Computed values

Formula  Space group  System  Functional  Remark  Result  expt.
ZrFeSb  F-43m  (331) surface  r2SCAN meta-GGA  -  surface energy 1.49 J/m²  -
KPtP  Pnma  -  GGA-PBEsol  -  net moment 0.00 μB per atom  -
LiAgZnSiO₄  Pc  -  r2SCAN meta-GGA  -  electronic permittivity by r2SCAN 3.43  -
CaPbV₂O₈  C2/m  -  r2SCAN+U  -  density 4.47 g/cm³; energy above competing phases 28 meV/atom  -
zinc-blende gallium monoarsenide  F4̄3m  -  HSE06 hybrid DFT  -  energy of formation -0.45 eV per atom  formation enthalpy = -71 kJ/mol, or -0.368 eV/atom (298 K)
CaCu2O4  I41/a  -  r2SCAN+U+rVV10  -  volume 10.8 Å³ per atom  -
In2V3Cl8  C2/m  -  r2SCAN+rVV10  the magnetic order is undecided  net moment 0.23 μB per atom  -
ScGaO₃  R3c  -  r2SCAN meta-GGA  -  net moment 0.00 μB per atom  -